Calculated properties

Within PBEsol+D3, a sheet of brucite (MgH₂O₂) (1 ML) is found to have a CBM effective mass of 0.60 mₑ.
A sheet of orthorhombic MoWTe₄ (Pmmn) (4L) was studied in HSE06@PBE, where its conduction band minimum below the vacuum level equals 3.5 eV.
A sheet of orthorhombic SnO (Pmn2₁) (4L) was studied in DFT-LDA (remark: doubtful: it includes the strain energy of another functional's geometry), where its energy of cleavage equals 0.3 J m⁻².
Within GGA-PBEsol, the point defect As(Si) in orthorhombic TiGeSi (F222) (site fraction 1/12) is found to have a mean density of states in a window of roughly ±0.4 eV centred on E_F of 0.345 states/eV per atom.